Computed values

We ran r2SCAN+rVV10 on a loss peak (mostly the O-H stretch of hydrogen-bonded OH bonded to Si; the higher in wavenumber of 2 such) in the infrared difference spectrum (after less before, reacting groups only, field normal to the surface, 20 cm-1 line width) of the step Hf-O-H* + ZnEt2 → Hf-O-ZnEt* + C2H6 (earlier: HfCl4 binds at O-H and loses Cl as HCl, then H2O replaces the grafted group's Cl with OH, releasing HCl (three times)) on α-cristobalite SiO2(101) surface with 4.9 single silanol groups per nm² (1.6 nm² per periodic cell) (remark: not checked against measurements; the product may have lower forms) and found that its infrared intensity lost (per cell, as that of one line of the same height) is 380 km/mol. When a loss peak (mostly the bend of NH bonded to two Si) in the infrared difference spectrum (after less before, reacting groups only, field normal to the surface, 20 cm-1 line width) of the step O-H* + Hf(NMe2)4 → O-Hf(NMe2)3* + HNMe2 on β-Si3N4(0001) with OH and NH coverages of 6.0 and 6.0 nm⁻² (1.5 nm² per periodic cell) is calculated with r2SCAN+rVV10 (remark: not checked against measurements; the product may have lower forms), the infrared intensity lost (per cell, as that of one line of the same height) is 11 km/mol. When a loss peak (mostly the O-H stretch of weakly hydrogen-bonded OH bonded to two Hf; the lower in wavenumber of 2 such) in the infrared difference spectrum (after less before, reacting groups only, field normal to the surface, 20 cm-1 line width) of the step O-H* + O-HfCl3* → (O)2HfCl2* + HCl (earlier: HfCl4 binds at O-H and loses Cl as HCl) on a-HfO2 terminated by OH at an areal density of 6.7 nm⁻² (1.2 nm² per periodic cell) is calculated with r2SCAN+rVV10 (remark: not checked against measurements; one small patch, and a learned potential made the glass; the product may have lower forms), the infrared intensity lost (per cell, as that of one line of the same height) is 71 km/mol. We ran r2SCAN+rVV10 on a loss peak (mostly the symmetric C-H stretch of CH3 bonded to Si) in the infrared difference spectrum (after less before, reacting groups only, field normal to the surface, 20 cm-1 line width) of the step F* + SiMe3* → SiMe3F (earlier: SiMe3F dissociates at its bond to F) on pristine Mo(110) (1.1 nm² per periodic cell) (remark: not checked against measurements; the product may have lower forms) and found that its infrared intensity lost (per cell, as that of one line of the same height) is 8.6 km/mol.